Calculated properties

With r²SCAN, we obtain for F12K6Ti [R-3, #148] a μ_0M_s of 0.066 T and an electron spin polarisation at εF of -100 %. Calculations on Ni14SnTi [P4/mmm, #123] with r²SCAN yield a μ_0M_s of 0.45 T and an electron spin polarisation at εF of -73 %.